DFT results

r2SCAN+rVV10 run on isolated slab with 12 metal-atom layers built from bulk ferroelectric Pca21 HfO2 in the (011) orientation, c as the polar axis, unpassivated (remark: not checked against measurements; includes the effect of the field from its faces' net charge; it may have no barrier to the lower form; only metastable) finished: energy above the lowest structure found for this film = 70 meV per cation
r2SCAN+rVV10 run on a free-standing (110) film of 6 cation layers cut from tetragonal (P42/nmc) Hf0.5Zr0.5O2, indexed on a 3.6 × 3.6 × 5.2 Å cell, Hf and Zr in alternate planes, with 1 HCl taken up on each face per 26 Å² cell (remark: not checked against measurements; it may have no barrier to the lower form; only metastable) finished: energy above the lowest structure found for this film = 167 meV per cation